Calculated properties

## the first intermediate in the aqueous cleavage of the Si-N bond of Si(NHSiH3)3-NH2 (a cluster model of silicon nitride) by HO2⁻ (keeping its O-O bond), 3 further explicit waters, etchant at 1 mol/L, associative path; at this point: adduct
B3LYP-D4/C-PCM results
Si–N(leaving group) distance: 1.780 angstrom
length of the new Si-O bond: 1.883 angstrom
entering group–reaction centre–leaving group bond angle: 86 °

## the second intermediate in the aqueous cleavage of the Si-N bond of Si(NH2)2F-NHSiH3 (a cluster model of silicon nitride) by HF2⁻, 6 further explicit waters, etchant at 1 mol/L, associative path; at this point: adduct
B3LYP-D4/C-PCM results
Si–N(leaving group) distance: 1.765 angstrom

## first intermediate of aqueous Si-N bond cleavage by H2O, assisted by H<sub>2</sub>SO<sub>4</sub>, in Si(OH)<sub>3</sub>-N(SiH<sub>3</sub>)<sub>2</sub> (silicon nitride cluster model), 3 further explicit waters, etchant at 1 mol/L, its parts already together, associative path; at this point: adduct
B3LYP-D4/C-PCM results
Si–N(leaving group) distance: 1.982 angstrom

## second intermediate in the aqueous cleavage of the Si-N bond of Si(NHSiH3)2(OH)-NHSiH3 (a cluster model of silicon nitride) by NH2OH (by its O), 3 further explicit waters, etchant at 1 mol/L, associative path; at this point: adduct
B3LYP-D4/C-PCM results
Si–N(leaving group) distance: 1.732 angstrom

## Si(CH<sub>3</sub>)(OH)<sub>2</sub>-NHSiH<sub>3</sub> cluster model of SiCN at the second transition state of Si–N bond hydrolysis by liquid water, 3 further explicit waters, in pure water, associative path; at this point: Si-N breaks and 2 H transfers
B3LYP-D4/C-PCM results
Si–N(leaving group) distance: 2.023 angstrom
imaginary frequency (absolute value): 928 cm⁻¹

## first intermediate in the aqueous cleavage of the Si-N bond of Si(NHSiH3)(OSiH3)(OH)-NHSiH3 (a cluster model of silicon oxynitride) by HF, 3 further explicit waters, etchant at 1 mol/L, associative path; at this point: adduct
B3LYP-D4/C-PCM results
Si–N(leaving group) distance: 1.723 angstrom
length of the new Si-F bond: 1.743 angstrom
entering group–reaction centre–leaving group bond angle: 90 °

## third intermediate in the aqueous cleavage of the Si-N bond of Si(NHSiH3)2F-NHSiH3 (a cluster model of silicon nitride) by H3PO4, 3 further explicit waters, etchant at 1 mol/L, associative path; at this point: adduct
B3LYP-D4/C-PCM results
Si–N(leaving group) distance: 1.886 angstrom
length of the new Si-O bond: 1.809 angstrom
entering group–reaction centre–leaving group bond angle: 89 °

## the third intermediate in the aqueous cleavage of the Si-N bond of SiH2(NH2)-NHSiH3 (a cluster model of hydrogen-rich nitride or polysilazane) by HF with H3O⁺, 3 further explicit waters, etchant at 1 mol/L, its parts already together, associative path; at this point: adduct
B3LYP-D4/C-PCM results
Si–N(leaving group) distance: 2.069 angstrom

## fifth intermediate in the aqueous cleavage of the Si-N bond of SiF3-N(SiH3)2 (a cluster model of silicon nitride) by water (helped by F⁻), 3 further explicit waters, etchant at 1 mol/L, associative path; at this point: adduct
B3LYP-D4/C-PCM results
Si–N(leaving group) distance: 1.855 angstrom
length of the new Si-O bond: 1.643 angstrom
entering group–reaction centre–leaving group bond angle: 121 °

## second transition state in the aqueous cleavage of the Si-N bond of Si(NH2)3-NHSi(OH)3 (a cluster model of silicon nitride) by acid hydrolysis with H3O⁺, 3 further explicit waters, etchant at 1 mol/L, associative path; at this point: H transfer
B3LYP-D4/C-PCM results
Si–N(leaving group) distance: 1.751 angstrom
imaginary frequency (absolute value): 425 cm⁻¹

## first transition state in the aqueous cleavage of the Si-N bond of Si(NH2)3-N(SiH3)2 (a cluster model of silicon nitride) by water (helped by ethylenediamine), 3 further explicit waters, etchant at 1 mol/L, associative path; at this point: Si-O forms and H transfer
B3LYP-D4/C-PCM results
Si–N(leaving group) distance: 1.791 angstrom
imaginary frequency (absolute value): 855 cm⁻¹
Si···O distance for the bond being formed: 1.895 angstrom
angle between the forming bond and the leaving-group bond: 87 °

## transition state in the aqueous cleavage of the Si-N bond of Si(NHSiH3)2(OH)-NHSiH3 (a cluster model of silicon nitride) by water, 3 further explicit waters, in pure water, direct path with no adduct; at this point: Si-O forms, Si-N breaks and 3 H transfers
B3LYP-D4/C-PCM results
Si–N(leaving group) distance: 2.428 angstrom
imaginary frequency (absolute value): 162 cm⁻¹
Si···O distance for the bond being formed: 1.905 angstrom
angle between the forming bond and the leaving-group bond: 173 °

## second transition state in the aqueous cleavage of the Si-N bond of SiF3-NHSiH3 (a cluster model of silicon nitride) by NH2OH (by its O), 3 further explicit waters, etchant at 1 mol/L, associative path; at this point: H transfer
B3LYP-D4/C-PCM results
Si–N(leaving group) distance: 1.710 angstrom
imaginary frequency (absolute value): 176 cm⁻¹

## third transition state in the aqueous cleavage of the Si-N bond of Si(NH2)2F-NHSiH3 (a cluster model of silicon nitride) by HF with acetic acid, 3 further explicit waters, etchant at 1 mol/L, its parts already together, associative path; at this point: Si-O forms
B3LYP-D4/C-PCM results
Si–N(leaving group) distance: 1.709 angstrom
imaginary frequency (absolute value): 91 cm⁻¹
Si···O distance for the bond being formed: 2.905 angstrom
angle between the forming bond and the leaving-group bond: 175 °

## the fifth transition state in the aqueous cleavage of the Si-N bond of SiF3-NHSiH3 (a cluster model of silicon nitride) by water (helped by NH3), 3 further explicit waters, etchant at 1 mol/L, associative path; at this point: Si-N breaks
B3LYP-D4/C-PCM results
Si–N(leaving group) distance: 2.345 angstrom
imaginary frequency (absolute value): 153 cm⁻¹

## the first intermediate in the aqueous cleavage of the Si-N bond of Si(NH2)2(OH)-NHSiH3 (a cluster model of silicon nitride) by F⁻ with NH4⁺, 3 further explicit waters, etchant at 1 mol/L, its parts already together, associative path; at this point: adduct
B3LYP-D4/C-PCM results
Si–N(leaving group) distance: 1.749 angstrom
length of the new Si-F bond: 1.811 angstrom
entering group–reaction centre–leaving group bond angle: 87 °

## third intermediate in the aqueous cleavage of the Si-N bond of SiF3-NHSiH3 (a cluster model of silicon nitride) by two HF, 3 further explicit waters, etchant at 1 mol/L, its parts already together, associative path; at this point: adduct
B3LYP-D4/C-PCM results
Si–N(leaving group) distance: 1.956 angstrom

## third intermediate in the aqueous cleavage of the Si-N bond of SiH(NH2)2-NHSiH3 (a cluster model of hydrogen-rich nitride or polysilazane) by HF2⁻, 3 further explicit waters, etchant at 1 mol/L, associative path; at this point: adduct
B3LYP-D4/C-PCM results
Si–N(leaving group) distance: 2.016 angstrom

## first intermediate on the Si–N cleavage pathway for OH⁻ attack on the SiN_x model cluster Si(NHSiH<sub>3</sub>)<sub>2</sub>F-NHSiH<sub>3</sub> in water, 3 further explicit waters, etchant at 1 mol/L, associative path; at this point: adduct
B3LYP-D4/C-PCM results
Si–N(leaving group) distance: 1.744 angstrom
length of the new Si-O bond: 1.793 angstrom
entering group–reaction centre–leaving group bond angle: 91 °

## the third transition state in the aqueous cleavage of the Si-N bond of Si(OH)3-NHSiF3 (a cluster model of silicon nitride) by HF with H3O⁺, 3 further explicit waters, etchant at 1 mol/L, its parts already together, associative path; at this point: H transfer
B3LYP-D4/C-PCM results
Si–N(leaving group) distance: 1.829 angstrom
imaginary frequency (absolute value): 922 cm⁻¹

## reactant complex of the gas-phase reaction Si(CH3)2(N(CH3)2)2 + cyclo[OSiH2OSiH2] → Si(CH3)2(N(CH3)2)(OSiH2OSiH2N(CH3)2), singlet; second reactant: a molecular model of a siloxane ring of two Si; surface modeled: silica
ωB97X-D3(BJ) results
Si–N distance (bond formed in the reaction): 2.10 angstrom
MBO(Si–N) for the bond formed during the reaction: 0.50

## the third transition state in the aqueous cleavage of the Si-N bond of Si(NH2)3-N(SiH3)2 (a cluster model of silicon nitride) by water (helped by NH4⁺), 3 further explicit waters, etchant at 1 mol/L, associative path; at this point: Si-O forms
B3LYP-D4/C-PCM results
Si–N(leaving group) distance: 1.779 angstrom
imaginary frequency (absolute value): 105 cm⁻¹
Si···O distance for the bond being formed: 2.356 angstrom
angle between the forming bond and the leaving-group bond: 174 °

## the first transition state in the aqueous cleavage of the Si-N bond of Si(NH2)2F-NHSiH3 (a cluster model of silicon nitride) by F⁻, 3 further explicit waters, etchant at 1 mol/L, associative path; at this point: Si-O forms and H transfer
B3LYP-D4/C-PCM results
Si–N(leaving group) distance: 1.740 angstrom
imaginary frequency (absolute value): 102 cm⁻¹
Si···O distance for the bond being formed: 2.161 angstrom
angle between the forming bond and the leaving-group bond: 87 °

## third transition state in the aqueous cleavage of the Si-N bond of SiH(NH2)2-NHSiH3 (a cluster model of hydrogen-rich nitride or polysilazane) by HF2⁻, 3 further explicit waters, etchant at 1 mol/L, associative path; at this point: H transfer
B3LYP-D4/C-PCM results
Si–N(leaving group) distance: 1.942 angstrom
imaginary frequency (absolute value): 859 cm⁻¹

## first transition state for HF-assisted hydrolysis of the Si–N bond in the silicon nitride cluster model Si(NHSiH<sub>3</sub>)<sub>3</sub>-NH<sub>2</sub> in aqueous solution, 3 further explicit waters, etchant at 1 mol/L, associative path; at this point: Si-O forms and H transfer
B3LYP-D4/C-PCM results
Si–N(leaving group) distance: 1.898 angstrom
imaginary frequency (absolute value): 117 cm⁻¹
Si···O distance for the bond being formed: 2.303 angstrom
angle between the forming bond and the leaving-group bond: 179 °

## fourth transition state in the aqueous cleavage of the Si-N bond of Si(OH)2F-NHSiH3 (a cluster model of silicon nitride) by F⁻, 3 further explicit waters, etchant at 1 mol/L, associative path; at this point: Si-N breaks
B3LYP-D4/C-PCM results
Si–N(leaving group) distance: 2.339 angstrom
imaginary frequency (absolute value): 182 cm⁻¹

## the sixth transition state in the aqueous cleavage of the Si-N bond of Si(NH2)3-N(SiH3)2 (a cluster model of silicon nitride) by H2SO4, 3 further explicit waters, etchant at 1 mol/L, its parts already together, associative path; at this point: Si-N breaks
B3LYP-D4/C-PCM results
Si–N(leaving group) distance: 2.573 angstrom
imaginary frequency (absolute value): 123 cm⁻¹

## second intermediate species in Si–N bond rupture through attack of HF<sub>2</sub>⁻ on Si(NH<sub>2</sub>)<sub>3</sub>-NH<sub>2</sub> (a molecular model of silicon nitride) in aqueous medium, 3 further explicit waters, etchant at 1 mol/L, associative path; at this point: adduct
B3LYP-D4/C-PCM results
Si–N(leaving group) distance: 2.014 angstrom
length of the new Si-F bond: 1.725 angstrom
entering group–reaction centre–leaving group bond angle: 179 °

## third transition state in the aqueous cleavage of the Si-N bond of Si(NH2)2F-N(SiH3)2 (a cluster model of silicon nitride) by water, 3 further explicit waters, in pure water, associative path; at this point: H transfer
B3LYP-D4/C-PCM results
Si–N(leaving group) distance: 1.754 angstrom
imaginary frequency (absolute value): 1008 cm⁻¹

## second intermediate in the aqueous cleavage of the Si-N bond of Si(NH2)3-NH2 (a cluster model of silicon nitride) by HF with HCl, 3 further explicit waters, etchant at 1 mol/L, its parts already together, associative path; at this point: adduct
B3LYP-D4/C-PCM results
Si–N(leaving group) distance: 1.944 angstrom
length of the new Si-F bond: 1.659 angstrom
entering group–reaction centre–leaving group bond angle: 87 °

## second transition state for Si–N bond cleavage by aqueous F⁻ in the SiCN cluster model Si(CH<sub>3</sub>)<sub>2</sub>(NH<sub>2</sub>)-NHSiH<sub>3</sub>, 3 further explicit waters, etchant at 1 mol/L, associative path; at this point: Si-N breaks and H transfer
B3LYP-D4/C-PCM results
Si–N(leaving group) distance: 2.026 angstrom
imaginary frequency (absolute value): 1081 cm⁻¹

## second Si–N cleavage intermediate of Si(NH<sub>2</sub>)F<sub>2</sub>-NH<sub>2</sub> (SiN_x cluster model) in aqueous medium with H<sub>3</sub>PO<sub>4</sub> as the attacking reagent, 3 further explicit waters, etchant at 1 mol/L, associative path; at this point: adduct
B3LYP-D4/C-PCM results
Si–N(leaving group) distance: 1.723 angstrom
length of the new Si-O bond: 1.687 angstrom
entering group–reaction centre–leaving group bond angle: 120 °